atom of antimony in place of silicon at the coincidence boundary between Si-terminated (111) CoSi₂ and Ta-terminated (0001) TaN of the WC structure type, energetically preferred site, 0.86 nm² of interface per solute atom, 7:12 surface cells matched at 10.9°, mismatch strain of -2.2% and -2.2% taken up by TaN by DFT (r2SCAN) (remark: an idealized interface, with no sites tried inside the TaN) -> r_min(Sb–Co) measured from the solute 2.42 Å, r_min(Sb–Si) measured from the solute 2.79 Å, Sb solute charge from Bader analysis 0.28 e, atomic volume of the Sb solute (Voronoi) 15.8 Å3